| Formula | System | Functional | Remark | Result |
|---|---|---|---|---|
| Si nitride Si-N bond cleavage by H₂PO₄⁻ (Si(NHSiH₃)₂(NH₂)-NHSiH₃ cluster, aqueous phase) | 3 further explicit waters, etchant at 1 mol/L, associative path | ωB97M-V/SMD//B3LYP-D4 | this method missed its lab check | Gibbs energy of the reactant complex relative to the separated reactants (25 °C) 20.1 kJ/mol; Gibbs energy of the first transition state relative to the separated reactants (Si-O forms, 25 °C) 37.0 kJ/mol; Gibbs energy of the first intermediate relative to the separated reactants (adduct, 25 °C) -3.7 kJ/mol; Gibbs energy of the second transition state relative to the separated reactants (H transfer, 25 °C) 9.5 kJ/mol; Gibbs energy of the second intermediate relative to the separated reactants (adduct, 25 °C) 8.3 kJ/mol; Gibbs energy of the third transition state relative to the separated reactants (Si-N breaks, 25 °C) 15.7 kJ/mol |
| oxidative attack of H₂SO₅ in water on the Si–Si bond of SiF₂-Si at a (100)-type edge of the hydrogen-terminated Si10 cage model of silicon | 3 further explicit waters, etchant at 1 mol/L, its parts already together, multistep oxidation | PBE0-D3(BJ)/SMD//B3LYP-D4 | this method missed its lab check | Gibbs energy of the reactant complex relative to the separated reactants (25 °C) 35.1 kJ/mol; Gibbs energy of the first transition state relative to the separated reactants (Si-O forms and H transfer, 25 °C) 75.6 kJ/mol; Gibbs energy of the intermediate relative to the separated reactants (adduct, 25 °C) 67.5 kJ/mol; Gibbs energy of the second transition state relative to the separated reactants (Si-O forms, Si-Si breaks, O-O breaks and H transfer, 25 °C) 78.1 kJ/mol; Gibbs energy of the product complex relative to the separated reactants (25 °C) -473.0 kJ/mol |
| HCl-assisted H₂O₂ oxidation of the Si-Si bond of the Si model cluster SiH(SiH₃)F-SiH₃ in aqueous solution | 3 further explicit waters, etchant at 1 mol/L, its parts already together, multistep oxidation | LC-ωPBE-D3(BJ)/SMD//B3LYP-D4 | this method missed its lab check | Gibbs energy of the reactant complex relative to the separated reactants (25 °C) 7.3 kJ/mol; Gibbs energy of the intermediate relative to the separated reactants (adduct, 25 °C) 65.7 kJ/mol; Gibbs energy of the second transition state relative to the separated reactants (2 Si-O bonds form, Si-Si breaks, O-O breaks and H transfer, 25 °C) 114.3 kJ/mol; Gibbs energy of the product complex relative to the separated reactants (25 °C) -502.9 kJ/mol |
| the aqueous cleavage of the Si-O bond of SiF3-OSiH3 (a cluster model of SiO2) by F⁻ | 1 further explicit water, etchant at 1 mol/L, associative path | DLPNO-CCSD(T)/CBS//B3LYP-D4 plus ωB97M-V/SMD solvation | this method missed its lab check; with so few waters the separated reactants lie too high, so the etchant seems too reactive | Gibbs energy of the reactant complex relative to the separated reactants (25 °C) 27.3 kJ/mol; Gibbs energy of the first intermediate relative to the separated reactants (adduct, 25 °C) -46.8 kJ/mol; Gibbs energy of the second transition state relative to the separated reactants (Si-F forms and H transfer, 25 °C) 26.7 kJ/mol; Gibbs energy of the second intermediate relative to the separated reactants (adduct, 25 °C) -54.0 kJ/mol; Gibbs energy of the third transition state relative to the separated reactants (H transfer, 25 °C) 10.4 kJ/mol; Gibbs energy of the third intermediate relative to the separated reactants (adduct, 25 °C) -29.9 kJ/mol |
| the aqueous cleavage of the Si-O bond of Si(OH)3-OH by water | 2 further explicit waters, in pure water, associative path | LC-ωPBE-D3(BJ)/SMD//B3LYP-D4 | this method missed its lab check | Gibbs energy of the reactant complex relative to the separated reactants (25 °C) 17.5 kJ/mol; Gibbs energy of the intermediate relative to the separated reactants (adduct, 25 °C) 96.7 kJ/mol; Gibbs energy of the product complex relative to the separated reactants (25 °C) 15.4 kJ/mol |
| the aqueous cleavage of the Si-N bond of Si(NH2)F2-NHSiH3 (a cluster model of silicon nitride) by two HF | 3 further explicit waters, etchant at 1 mol/L, its parts already together, associative path | ωB97M-V/SMD//B3LYP-D4 | this method missed its lab check | Gibbs energy of the reactant complex relative to the separated reactants (25 °C) 31.3 kJ/mol; Gibbs energy of the first transition state relative to the separated reactants (Si-F forms, 25 °C) 35.6 kJ/mol; Gibbs energy of the first intermediate relative to the separated reactants (adduct, 25 °C) -39.7 kJ/mol; Gibbs energy of the second transition state relative to the separated reactants (Si-F forms and H transfer, 25 °C) -22.9 kJ/mol; Gibbs energy of the second intermediate relative to the separated reactants (adduct, 25 °C) -45.7 kJ/mol; Gibbs energy of the third intermediate relative to the separated reactants (adduct, 25 °C) -119.9 kJ/mol |
| Hf–O bond scission in Hf(OH)₃-OHf(OH)₃, a molecular model of HfO₂, via acidic hydrolysis with H₃O⁺ in water | 4 further explicit waters, etchant at 1 mol/L, hydrolysis | PBE0-D3(BJ)/SMD//B3LYP-D4 | this method missed its lab check; includes the metal's uptake of water; the metal may hold too few waters; forms with a further bridge, which can be much lower, were left out | Gibbs energy of the reactant complex relative to the separated reactants (25 °C) -121.1 kJ/mol; Gibbs energy of the transition state relative to the separated reactants (Hf-O breaks, 25 °C) -68.4 kJ/mol; Gibbs energy of the product complex relative to the separated reactants (25 °C) -101.1 kJ/mol |
| wet-etch step in which aqueous F⁻ together with NH₄⁺ breaks the Si-Ge bond of Si(OH)₃-GeH₃ (cluster model for SiGe) | 3 further explicit waters, etchant at 1 mol/L, its parts already together, associative path | LC-ωPBE-D3(BJ)/SMD//B3LYP-D4 | this method missed its lab check | Gibbs energy of the reactant complex relative to the separated reactants (25 °C) 18.8 kJ/mol; Gibbs energy of the first transition state relative to the separated reactants (Si-F forms, 25 °C) 34.6 kJ/mol; Gibbs energy of the first intermediate relative to the separated reactants (adduct, 25 °C) 28.5 kJ/mol; Gibbs energy of the second transition state relative to the separated reactants (Si-Ge breaks, 25 °C) 54.9 kJ/mol; Gibbs energy of the second intermediate relative to the separated reactants (with the bond broken and a new group on the center, 25 °C) 32.0 kJ/mol; Gibbs energy of the third transition state relative to the separated reactants (H transfer, 25 °C) 35.2 kJ/mol |
| the aqueous cleavage of the Si-Si bond of Si(SiH3)(OH)2-SiH3 (a cluster model of silicon) by water | 6 further explicit waters, in pure water, associative path | LC-ωPBE-D3(BJ)/SMD//B3LYP-D4 | this method missed its lab check | Gibbs energy of the reactant complex relative to the separated reactants (25 °C) 10.0 kJ/mol; Gibbs energy of the first intermediate relative to the separated reactants (adduct, 25 °C) 77.8 kJ/mol; Gibbs energy of the second transition state relative to the separated reactants (Si-Si breaks, 25 °C) 92.6 kJ/mol; Gibbs energy of the second intermediate relative to the separated reactants (with the bond broken and a new group on the center, 25 °C) 75.2 kJ/mol; Gibbs energy of the third transition state relative to the separated reactants (H transfer, 25 °C) 73.2 kJ/mol; Gibbs energy of the product complex relative to the separated reactants (25 °C) -89.5 kJ/mol |
| aqueous cleavage of the Si-O bond of Si(OH)3-OAs(OH)2 (a cluster model of arsenic-doped oxide) by HO2⁻ (keeping its O-O bond) | 3 further explicit waters, etchant at 1 mol/L, associative path | ωB97M-V/C-PCM//B3LYP-D4 | this method missed its lab check | Gibbs energy of the reactant complex relative to the separated reactants (25 °C) -26.2 kJ/mol; Gibbs energy of the first transition state relative to the separated reactants (Si-O forms, 25 °C) 9.5 kJ/mol; Gibbs energy of the intermediate relative to the separated reactants (adduct, 25 °C) -4.1 kJ/mol; Gibbs energy of the second transition state relative to the separated reactants (Si-O breaks, 25 °C) 14.4 kJ/mol; Gibbs energy of the product complex relative to the separated reactants (25 °C) -22.2 kJ/mol |
| the aqueous cleavage of the Si-N bond of Si(CH3)(NH2)2-NHSiH3 (a cluster model of SiCN) by H3PO4 with H3O⁺ | 3 further explicit waters, etchant at 1 mol/L, its parts already together, associative path | ωB97M-V/C-PCM//B3LYP-D4 | this method missed its lab check | Gibbs energy of the reactant complex relative to the separated reactants (25 °C) -32.7 kJ/mol; Gibbs energy of the first transition state relative to the separated reactants (Si-O forms, 25 °C) -20.9 kJ/mol; Gibbs energy of the first intermediate relative to the separated reactants (adduct, 25 °C) -90.1 kJ/mol; Gibbs energy of the second transition state relative to the separated reactants (H transfer, 25 °C) -25.3 kJ/mol; Gibbs energy of the second intermediate relative to the separated reactants (adduct, 25 °C) -54.2 kJ/mol; Gibbs energy of the third transition state relative to the separated reactants (Si-N breaks, 25 °C) -40.0 kJ/mol |
| the aqueous cleavage of the Si-Si bond of Si(OH)-Si at a corner of a ten-atom cage cut from silicon and capped with H, as on a (111) face (a cluster model of silicon) by HF with H3O⁺ | 3 further explicit waters, etchant at 1 mol/L, its parts already together, associative path | LC-ωPBE-D3(BJ)/SMD//B3LYP-D4 | this method missed its lab check | Gibbs energy of the reactant complex relative to the separated reactants (25 °C) 18.2 kJ/mol; Gibbs energy of the first transition state relative to the separated reactants (Si-F forms and H transfer, 25 °C) 88.8 kJ/mol; Gibbs energy of the intermediate relative to the separated reactants (adduct, 25 °C) 82.8 kJ/mol; Gibbs energy of the second transition state relative to the separated reactants (Si-Si breaks and 3 H transfers, 25 °C) 131.6 kJ/mol; Gibbs energy of the product complex relative to the separated reactants (25 °C) -55.3 kJ/mol |
| Ge–Si bond oxidation in GeH₂F-SiH₃ (SiGe cluster model) by aqueous H₂O₂ | 3 further explicit waters, etchant at 1 mol/L, multistep oxidation | DLPNO-CCSD(T)/CBS//B3LYP-D4 plus ωB97M-V/SMD solvation | this method missed its lab check | Gibbs energy of the reactant complex relative to the separated reactants (25 °C) 28.9 kJ/mol; Gibbs energy of the intermediate relative to the separated reactants (with the bond whole, 25 °C) 85.2 kJ/mol; Gibbs energy of the second transition state relative to the separated reactants (Ge-O forms, Ge-Si breaks and O-O breaks, 25 °C) 116.2 kJ/mol; Gibbs energy of the product complex relative to the separated reactants (25 °C) -425.6 kJ/mol |
| Si–Ge bond scission in SiH(GeH₃)₂-GeH₃, a molecular model of SiGe, via acidic hydrolysis with H₃O⁺ in water | 3 further explicit waters, etchant at 1 mol/L, direct path with no adduct | ωB97M-V/SMD//B3LYP-D4 | this method missed its lab check; probably too high, as the hydronium must stay beside the bond | Gibbs energy of the reactant complex relative to the separated reactants (25 °C) 34.7 kJ/mol; Gibbs energy of the transition state relative to the separated reactants (Si-O forms, Si-Ge breaks and 2 H transfers, 25 °C) 170.9 kJ/mol; Gibbs energy of the product complex relative to the separated reactants (25 °C) -3.1 kJ/mol |
| NH₃-facilitated splitting of the Si(OH)₃-OB(OH)₂ cluster (borosilicate glass model) at its Si-O linkage by a water molecule in aqueous medium | 3 further explicit waters, etchant at 1 mol/L, associative path | PBE0-D3(BJ)/SMD//B3LYP-D4 | this method missed its lab check | Gibbs energy of the reactant complex relative to the separated reactants (25 °C) 0.3 kJ/mol; Gibbs energy of the first transition state relative to the separated reactants (Si-O forms and H transfer, 25 °C) 46.7 kJ/mol; Gibbs energy of the intermediate relative to the separated reactants (adduct, 25 °C) 28.2 kJ/mol; Gibbs energy of the second transition state relative to the separated reactants (Si-O breaks, 25 °C) 50.2 kJ/mol; Gibbs energy of the product complex relative to the separated reactants (25 °C) 4.6 kJ/mol |
| wet-etch step in which HF in water breaks the In-N bond of the InN cluster model InCl₂(H₂O)-NHIn(OH)₂(H₂O) | 3 further explicit waters, etchant at 1 mol/L, a path on which the metal first binds the new group | r2SCAN-D4/SMD//B3LYP-D4 | this method missed its lab check; includes the metal's uptake of water; the metal may hold too few waters; forms with a further bridge, which can be much lower, were left out | Gibbs energy of the reactant complex relative to the separated reactants (25 °C) -58.2 kJ/mol; Gibbs energy of the first transition state relative to the separated reactants (In-F forms, 25 °C) -31.7 kJ/mol; Gibbs energy of the intermediate relative to the separated reactants (with the bond whole and a new group other than water on the metal, 25 °C) -59.1 kJ/mol; Gibbs energy of the second transition state relative to the separated reactants (In-N breaks and H transfer, 25 °C) -5.4 kJ/mol; Gibbs energy of the product complex relative to the separated reactants (25 °C) -82.2 kJ/mol |
| neutral Si–N hydrolysis of SiF₃-NHSiH₃ (Si3N4 cluster model) in water | no further explicit waters, etchant at 1 mol/L, associative path | ωB97M-V/SMD//B3LYP-D4 | this method missed its lab check | Gibbs energy of the reactant complex relative to the separated reactants (25 °C) 13.8 kJ/mol; Gibbs energy of the first transition state relative to the separated reactants (Si-O forms and H transfer, 25 °C) 105.2 kJ/mol; Gibbs energy of the intermediate relative to the separated reactants (adduct, 25 °C) -24.3 kJ/mol; Gibbs energy of the second transition state relative to the separated reactants (Si-N breaks, 25 °C) -5.7 kJ/mol; Gibbs energy of the product complex relative to the separated reactants (25 °C) -15.6 kJ/mol |
| cleavage of the In–N bond by aqueous OH⁻ in the In(OH)F(H₂O)-NHIn(OH)₂(H₂O) cluster model of InN | 3 further explicit waters, etchant at 1 mol/L, hydrolysis | ωB97M-V/C-PCM//B3LYP-D4 | this method missed its lab check; includes the metal's uptake of water; the metal may hold too few waters; forms with a further bridge, which can be much lower, were left out | Gibbs energy of the reactant complex relative to the separated reactants (25 °C) -95.7 kJ/mol; Gibbs energy of the product complex relative to the separated reactants (25 °C) -107.8 kJ/mol |
| aqueous cleavage of the Si-C bond of Si(OH)2F-CH2SiH3 (a cluster model of SiC or SiCO) by HF with H3O⁺ | 3 further explicit waters, etchant at 1 mol/L, its parts already together, associative path | LC-ωPBE-D3(BJ)/SMD//B3LYP-D4 | this method missed its lab check | Gibbs energy of the reactant complex relative to the separated reactants (25 °C) 29.0 kJ/mol; Gibbs energy of the first transition state relative to the separated reactants (Si-F forms and H transfer, 25 °C) 61.1 kJ/mol; Gibbs energy of the intermediate relative to the separated reactants (adduct, 25 °C) 42.7 kJ/mol; Gibbs energy of the second transition state relative to the separated reactants (Si-C breaks and H transfer, 25 °C) 154.7 kJ/mol; Gibbs energy of the product complex relative to the separated reactants (25 °C) -58.1 kJ/mol |
| the aqueous cleavage of the Ge-O bond of Ge(OGeH3)(OH)2-OGeH3 (a cluster model of GeO2) by HF with H3O⁺ | 3 further explicit waters, etchant at 1 mol/L, its parts already together, associative path | ωB97M-V/SMD//B3LYP-D4 | this method missed its lab check | Gibbs energy of the reactant complex relative to the separated reactants (25 °C) 18.0 kJ/mol; Gibbs energy of the first transition state relative to the separated reactants (Ge-F forms and H transfer, 25 °C) 27.0 kJ/mol; Gibbs energy of the first intermediate relative to the separated reactants (adduct, 25 °C) 0.8 kJ/mol; Gibbs energy of the second intermediate relative to the separated reactants (adduct, 25 °C) -1.3 kJ/mol; Gibbs energy of the second transition state relative to the separated reactants (Ge-O breaks, 25 °C) 12.6 kJ/mol; Gibbs energy of the product complex relative to the separated reactants (25 °C) 7.5 kJ/mol |
| aqueous reaction SiF₂NH(SiH₂NH)₃ (ring cluster model of silicon nitride) + H₃PO₄ with Si–N cleavage at SiF₂-NH | 3 further explicit waters, etchant at 1 mol/L, associative path | LC-ωPBE-D3(BJ)/SMD//B3LYP-D4 | this method missed its lab check | Gibbs energy of the reactant complex relative to the separated reactants (25 °C) 23.2 kJ/mol; Gibbs energy of the first transition state relative to the separated reactants (Si-O forms and H transfer, 25 °C) 45.7 kJ/mol; Gibbs energy of the first intermediate relative to the separated reactants (adduct, 25 °C) -15.7 kJ/mol; Gibbs energy of the second intermediate relative to the separated reactants (adduct, 25 °C) -11.8 kJ/mol; Gibbs energy of the second transition state relative to the separated reactants (Si-N breaks, 25 °C) 24.8 kJ/mol; Gibbs energy of the product complex relative to the separated reactants (25 °C) -42.4 kJ/mol |
| Si–C bond cleavage in the low-k organosilicate cluster model Si(OH)F₂–CH₃ by OH⁻ with N(CH₃)₄⁺ in aqueous solution | 3 further explicit waters, etchant at 1 mol/L, its parts already together, associative path | LC-ωPBE-D3(BJ)/SMD//B3LYP-D4 | this method missed its lab check | Gibbs energy of the reactant complex relative to the separated reactants (25 °C) -28.1 kJ/mol; Gibbs energy of the first transition state relative to the separated reactants (Si-O forms and 2 H transfers, 25 °C) 38.8 kJ/mol; Gibbs energy of the intermediate relative to the separated reactants (adduct, 25 °C) -26.8 kJ/mol; Gibbs energy of the second transition state relative to the separated reactants (Si-C breaks and H transfer, 25 °C) 116.8 kJ/mol; Gibbs energy of the product complex relative to the separated reactants (25 °C) -130.3 kJ/mol |
| the aqueous cleavage of the Si-O bond of Si(C2H5)(CH3)2-OSiH3 (a cluster model of a silylated oxide or low-k film) by OH⁻ | 3 further explicit waters, etchant at 1 mol/L, associative path | LC-ωPBE-D3(BJ)/SMD//B3LYP-D4 | this method missed its lab check | Gibbs energy of the reactant complex relative to the separated reactants (25 °C) 33.4 kJ/mol; Gibbs energy of the first transition state relative to the separated reactants (Si-O forms, 25 °C) 79.7 kJ/mol; Gibbs energy of the intermediate relative to the separated reactants (adduct, 25 °C) 75.9 kJ/mol; Gibbs energy of the second transition state relative to the separated reactants (Si-O breaks, 25 °C) 79.9 kJ/mol; Gibbs energy of the product complex relative to the separated reactants (25 °C) 6.5 kJ/mol |
| wet-etch step in which aqueous NH₂O⁻ breaks the Ge-H bond of SiGe (modeled as the cluster GeH(SiH₃)₂-H) | 3 further explicit waters, etchant at 1 mol/L, direct path with no adduct | ωB97M-V/SMD//B3LYP-D4 | this method missed its lab check | Gibbs energy of the reactant complex relative to the separated reactants (25 °C) 27.5 kJ/mol; Gibbs energy of the transition state relative to the separated reactants (Ge-O forms, Ge-H breaks and 2 H transfers, 25 °C) 122.5 kJ/mol; Gibbs energy of the product complex relative to the separated reactants (25 °C) 26.0 kJ/mol |